First-principles data

formula	symmetry	system	theory	remark	result
NaGeH3	P21/m	-	GGA-PBEsol	doubtful: it relaxed to a cell whose proportions differ from the given one's by over 8%	static εr 9
scandium vanadium nitride (ScVN2)	R-3m	on the lattice of ScTiN2	HSE	without LO-TO splitting	highest optical phonon frequency at Γ 628 cm-1
TiTaCu	P4/nmm	-	HSE	doubtful: it includes the strain energy of another functional's geometry	E_f 0.0 eV/atom
calcium gold silicide (CaAuSi)	Pmma	-	HSE	doubtful: it includes the strain energy of another functional's geometry	E_f -0.6 eV/atom